clean TiN(100), reaction Mo(CO)6 → Mo(CO)5* + CO* at a full inhibitor layer of hexafluoroacetylacetone (enol) (bound by Hhfac → C5HO2F6* + ½ H2; 2.8 per nm²), in-plane cell area 1.78 nm²; r2SCAN+rVV10 (remark: not checked against measurements; from a constrained structure, not a true saddle); saddle-point energy relative to the isolated reactants 4.28 eV; ΔETS, inhibited minus uninhibited surface, each at its best site 5.36 eV
non-crystalline HfO₂ with 6.7 surface OH groups per square nanometer, reaction O-H* + Hf(NEtMe)4 → O-Hf(NEtMe)3* + HNEtMe (Hf(NEtMe)4 = tetrakis(ethylmethylamido)hafnium) at a full inhibitor layer of bis(dimethylamino)dimethylsilane (bound by SiMe2(NMe2)2 + H* → SiC4H12N* + C2H7N; 1.7 per nm²), in-plane cell area 1.19 nm²; rev-vdW-DF2//r2SCAN+rVV10 (remark: not checked against measurements; a surface atom is drawn up, over an unknown barrier; an unconfirmed saddle; one patch of a glass that a learned potential made); saddle-point energy relative to the isolated reactants 1.00 eV; ΔETS, inhibited minus uninhibited surface, each at its best site 2.76 eV
bare (0001) face of ruthenium, reaction [C6H8]H* + RuO4 → [C6H8]ORuO2(OH)* at a full inhibitor layer of 1-hexyne (bound by BuCCH → C6H9* + ½ H2; 6.3 per nm²), in-plane cell area 1.57 nm²; optB88-vdW//r2SCAN+rVV10 (remark: not checked against measurements; an unconfirmed saddle); saddle-point energy relative to the isolated reactants 0.40 eV
bare (110) face of tungsten, reaction HfCl4 → HfCl3* + Cl* at a full inhibitor layer of butylsilane (bound by SiH3(nBu) → SiC4H11* + ½ H2; 4.7 per nm²), in-plane cell area 1.48 nm²; rev-vdW-DF2//r2SCAN+rVV10 (remark: not checked against measurements; from a constrained structure, not a true saddle; other bonds change too; the top may be a constrained point on the way into the layer); saddle-point energy relative to the isolated reactants 1.25 eV; ΔETS, inhibited minus uninhibited surface, each at its best site 3.87 eV
bare Cu(111), reaction Co(CO)3(NO) → Co(CO)2(NO)* + CO* at a full inhibitor layer of butanethiol (bound by BuSH → C4H9S* + ½ H2; 6.1 per nm²), less one molecule per cell,, 1.48 nm² cell; r2SCAN+rVV10 (remark: not checked against measurements; the inhibitors move aside, over an unknown barrier; the top may be a constrained point on the way into the layer); saddle-point energy relative to the isolated reactants 0.89 eV; ΔETS, inhibited minus uninhibited surface, each at its best site 1.79 eV
hydroxylated α-cristobalite SiO₂(101) (4.9 single silanols/nm²), reaction O-[C3H9Si]* + HfCl4 → O-HfCl3* + [C3H9Si]Cl at a full inhibitor layer of (dimethylamino)trimethylsilane (bound by SiMe3(NMe2) + H* → SiC3H9* + C2H7N; 2.5 per nm²), in-plane cell area 1.63 nm²; r2SCAN+rVV10 (remark: not checked against measurements); saddle-point energy relative to the isolated reactants 1.10 eV; ΔE_rxn (separated reactants → separated products) -0.29 eV